Simulation summary

amorphous InGaZnO4 (cooled at 270 K/ps), In atom (bonded to 5 O; to 6 O without the defect; 2.58 Å from the defect) at an O vacancy holding one H (charge +1; as H on metal; the missing O was bonded to 2 In and 1 Ga; nearest metals Ga at 1.9 Å, In at 2.3 Å, In at 2.6 Å, Zn at 2.8 Å and In at 3.1 Å) by HSE06 on r²SCAN geometries (remark: such values missed their lab check, which had only other elements; a learned potential made the glass) → ¹¹⁵In C_Q 292 MHz